Simulation summary

Task: estimate the r²SCAN+rVV10 result for a single adatom of W on the Cu(111) substrate capped with one pseudomorphic Ru layer (remark: not checked against measurements; the adatom is metastable, as it's lower once it enters or rearranges the surface; it may sink or react before it hops; the adatom is partly embedded, or the surface buckles under it; the slab's magnetism may be an artefact; the added element's arrangement is assumed).
Answer: hopping diffusion barrier in the easiest direction 0.790 eV and barrier for exchange with a surface atom 0.936 eV

Task: estimate the r²SCAN+rVV10 result for a single Cl atom adsorbed on the bare Ta-terminated θ-TaN(0001) surface (remark: this method missed its lab check on barriers; the program warned about an electronic state; the slab's magnetism may be an artefact).
Answer: hopping diffusion barrier in the easiest direction 0.500 eV

Q: What does RPBE give for a single W adatom on Ta(110) with 0.25 ML Cr substituted into the top layer (remark: not checked against measurements; the added element's arrangement is assumed)?
A: The hopping diffusion barrier in the easiest direction is 1.680 eV and the barrier for exchange with a surface atom is 0.935 eV.

Q: What does RPBE give for a single N adatom on Al(110) (remark: the same calculation in r2SCAN+rVV10 missed its lab check on barriers)?
A: The hopping diffusion barrier in the easiest direction is 0.634 eV.

Q: What does PBEsol give for a single Al atom adsorbed on Ag(110) (remark: the same calculation in r2SCAN+rVV10 missed its lab check on barriers)?
A: The hopping diffusion barrier in the easiest direction is 0.229 eV, the hopping diffusion barrier in the second easiest direction is 1.018 eV and the barrier for exchange with a surface atom is 0.190 eV.

Q: What does rev-vdW-DF2 give for atomic Pt on a single PtS2 sheet (1T polytype, isolated adatom) (remark: the same calculation in r2SCAN+rVV10 missed its lab check on barriers)?
A: The hopping diffusion barrier in the easiest direction is 0.144 eV.

Q: What does r²SCAN+rVV10 give for an isolated Na adatom on H-terminated Si(100)-(2×1) (one H per dimer atom) (remark: this method missed its lab check on barriers; may depend on the cell and k-mesh)?
A: The hopping diffusion barrier in the easiest direction is 0.076 eV and the hopping diffusion barrier in the second easiest direction is 0.370 eV.

Q: What does r²SCAN+rVV10 give for a single P atom adsorbed on Pd(100) (remark: this method missed its lab check on barriers; the slab's magnetism may be an artefact)?
A: The hopping diffusion barrier in the easiest direction is 1.034 eV.

Task: estimate the PBEsol result for a single V adatom on Au(111) (remark: the same calculation in r2SCAN+rVV10 missed its lab check on barriers).
Answer: hopping diffusion barrier in the easiest direction 0.048 eV and barrier for exchange with a surface atom 0.600 eV

Q: What does r²SCAN+rVV10 give for Pt adatom on monolayer MoS2, biaxial tensile strain ε = 3%, single-adatom limit (remark: this method missed its lab check on barriers)?
A: The hopping diffusion barrier in the easiest direction is 0.669 eV.

Q: What does r²SCAN+rVV10 give for a single Hf atom adsorbed on W(100) (remark: this method missed its lab check on barriers; the slab's magnetism may be an artefact)?
A: The hopping diffusion barrier in the easiest direction is 1.287 eV, the hopping diffusion barrier in the second easiest direction is 1.826 eV and the barrier for exchange with a surface atom is 2.030 eV.

Task: estimate the RPBE result for a lone Sb adatom on TiN(111) with O filling all the sites that the next N layer would occupy (remark: the same calculation in r2SCAN+rVV10 missed its lab check on barriers; an idealized termination).
Answer: hopping diffusion barrier in the easiest direction 0.245 eV

Q: What does r²SCAN+rVV10 give for Co on Rh(111)-supported pseudomorphic bilayer Ir (one adatom) (remark: not checked against measurements; the program warned about an electronic state; the slab's magnetism may be an artefact; the added element's arrangement is assumed)?
A: The hopping diffusion barrier in the easiest direction is 0.193 eV.

Q: What does r²SCAN+rVV10 give for atomic Sb on a single SnS2 sheet (1T polytype, isolated adatom) (remark: this method missed its lab check on barriers; may depend on the cell and k-mesh)?
A: The hopping diffusion barrier in the easiest direction is 0.202 eV.

Task: estimate the PBEsol result for a single Mn atom adsorbed on Zn(0001) (remark: the same calculation in r2SCAN+rVV10 missed its lab check on barriers; functionals disagree on its spin).
Answer: hopping diffusion barrier in the easiest direction 0.068 eV and barrier for exchange with a surface atom 0.538 eV

Q: What does RPBE give for a single Pt atom adsorbed on Ru(10-10) (remark: the same calculation in r2SCAN+rVV10 missed its lab check on barriers; the slab's magnetism may be an artefact)?
A: The hopping diffusion barrier in the easiest direction is 0.403 eV, the hopping diffusion barrier in the second easiest direction is 0.992 eV and the barrier for exchange with a surface atom is 1.846 eV.